Simulation summary

r2SCAN+U predicts that GdNi14O16 (space group P4/mmm) has a largest local moment of 6.77 Bohr magnetons and a saturation magnetisation μ_0M_s of 0.23 T.